Calculated properties

Within ωB97M-V/SMD//B3LYP-D4, the intermediate in the aqueous oxidation of the Si-H bond of SiH3-H by H2O2 with F⁻ (3 further explicit waters, etchant at 1 mol/L, its parts already together, multistep oxidation; at this point: adduct) is found to have a Si-H Wiberg bond order (bond to the leaving group) of 0.90, an IAO partial charge of the central Si of 0.64 e, a partial charge on the leaving hydrogen from intrinsic atomic orbital analysis of -0.19 e and a Si-O WBO (newly formed bond) of 0.27.
the first transition state in the aqueous cleavage of the Si-H bond of Si(OH)3-H by HF2⁻ with NH4⁺ (3 further explicit waters, etchant at 1 mol/L, its parts already together, associative path; at this point: Si-F forms) was studied in ωB97M-V/SMD//B3LYP-D4, where its Si-H Wiberg bond order (bond to the leaving group) equals 0.84, its IAO partial charge of the central Si equals 1.66 e, its partial charge on the leaving hydrogen from intrinsic atomic orbital analysis equals -0.22 e and its Wiberg bond index of the forming Si–F bond equals 0.20.